Q: What does r2SCAN+D3(BJ) give for triclinic ordered MoS₁.₅Te₀.₂₅Se₀.₂₅ [P1]?
A: The mean atomic volume is 19.2 A^3/atom.

Q: What does DFT-HSE06 give for rhombohedral PtB [R3̄m]?
A: The DOS within ~0.4 eV of EF is 0.150 states/eV per atom.

Q: What does GW (G0W0 from HSE06) give for Cd_Zn in monoclinic CaZnTeO₅ [C2/c] (1 out of 4)?
A: The theoretical width of the largest electronic gap close to EF is 4.654 eV and the theoretical occupied-unoccupied gap is 4.654 eV.

Task: estimate the DFT-r2SCAN result for the (112̄0) facet of rhombohedral Zr₃N₂ [R3m] (8.0 Å thick layer).
Answer: average nearest-neighbor distance ⟨dNN⟩ 2.139 Å, distance between the top and bottom atomic planes of the slab 6.584 Å and shortest interatomic distance d_min 2.007 Å

Q: What does DFT-r2SCAN give for the (010) facet of orthorhombic Ta₃Mo [Immm] (4.6 Å thick layer)?
A: The DOS within ~0.2 eV of EF is 1.207 states/eV per atom.

Q: What does MACE-MPA-0 (machine-learned potential) give for a neutral Hg interstitial in Pd5HgAs [P4/mmm] (28-atom cell, from the pure elements)?
A: The defect formation enthalpy ΔHf is 1.88 eV.

Q: What does r2SCAN+D4+SOC give for a 2D slab of rhombohedral InBi₂Se₄ [R3̄m] (1 monolayer)?
A: The formation energy from the elements is -0.35 eV atom⁻¹.

Q: What does DFT-r2SCAN give for orthorhombic Co₂Pt [Pnma]?
A: The DOS within ~0.4 eV of EF is 0.814 states/eV per atom, the spin polarisation near the Fermi level is -71.81 % and the maximum local spin moment is 2.116 Bohr magnetons.

Task: estimate the DFT-PBEsol result for a neutral Sn interstitial in SnSi4CGe4 [I-4m2] (50-atom cell).
Answer: DOS within ~0.4 eV of EF 0.236 states/eV per atom

Task: estimate the PBEsol+SOC result for a slab cut parallel to the (0001) plane of RhPd (film thickness ca. 9 Å, {0001} surface in the underlying hexagonal setting, Ni substitution at the outermost Pd positions).
Answer: total magnetic moment per atom 0.42 μB/atom

Q: What does DFT-HSE06 give for S_Te in rock-salt PbTe (1 out of 16) (remark: doubtful: it includes the strain energy of another functional's geometry)?
A: The ΔE_sub is 0.11 eV.

Q: What does PET-MAD-S 1.6 (machine-learned potential) give for V_Te[0] (next to 1 Hf and 2 Ti) in a sheet of Hf₂TiSe₄Te₂ (27-atom cell, μi = μi(pure element))?
A: The defect formation enthalpy ΔHf is 1.42 eV.

Q: What does r2SCAN+rVV10 give for Ni_Co in orthorhombic Ca₂CoCuN₂ [Pmmm] (1 out of 4) (remark: doubtful: it includes the strain energy of another functional's geometry)?
A: The ΔE_sub is -0.07 eV.

Q: What does DFT-r2SCAN give for V_Ni[0] (site 3 of 5) in orthorhombic Mn₃FeNi₁₂ [Cmmm] (32-atom simulation cell)?
A: The DOS within ~0.4 eV of EF is 0.617 states/eV per atom, the spin polarisation near the Fermi level is -40.94 %, the net spin magnetization integrated over the cell is 43.57 Bohr magnetons and the maximum local spin moment is 3.720 Bohr magnetons.

Q: What does DFT-PBEsol give for the (010) facet of monoclinic LuWO₄ [P2/c] (16.4 Å thick layer)?
A: The γ_surf is 0.78 J/m2.

Q: What does DFT-HSE06 give for Ca_La in rhombohedral La₂RuNi₃ [R3̄m] (1 out of 8)?
A: The ΔE_sub is 0.70 eV.

Q: What does PET-OMat-S (machine-learned potential) give for InGa3N2Sb2 [C2]?
A: The formation energy from the elements is 0.01 eV atom⁻¹.

Task: estimate the SevenNet-0 (machine-learned potential) result for orthorhombic Ta₅Mo [Cmmm].
Answer: shear modulus (VRH average) 22.12 GPa, Young's modulus (Voigt–Reuss–Hill average) 64.13 GPa, Poisson's ratio νH in the Hill approximation 0.450, longitudinal wave speed cL in a polycrystal 3.937 km/s, polycrystalline transverse sound velocity 1.192 km/s and elastic-constant Debye temperature TD 154.9 K

Q: What does DFT-PBEsol give for the (112̄0) facet of trigonal CoAs₂O₆ [P3̄1m] (9.6 Å thick layer) (remark: not the ground state)?
A: The ionization energy is 6.18 eV.

Q: What does DFT-r2SCAN give for N_S (4-fold site) in monoclinic Sc₂MnS₄ [C2/m] (1 out of 16)?
A: The cell parameter a is 13.48 Å, the unit-cell edge length b is 3.673 Å, the cell length c is 6.339 Å, the mean dopant-site bond length (CN = 4) is 2.083 Å and the change in cell volume per atom is -3.025 %.

Q: What does PET-OMAD-S (machine-learned potential) give for the (010) facet of orthorhombic Y₆PdCu₅ [Cmmm] (14.6 Å thick layer)?
A: The γ_surf is 1.01 J/m2.

Task: estimate the DFT-HSE06 result for Nb2Co5Ir [I4/mmm].
Answer: formation energy from the elements 0.15 eV atom⁻¹

Q: What does DFT-PBEsol give for V4Mo5 [C2/m]?
A: The DOS within ~0.4 eV of EF is 0.681 states/eV per atom.

Q: What does DFT-PBEsol give for hexagonal YbFe₂ [P6₃/mmc]?
A: The mean atomic volume is 14.3 A^3/atom.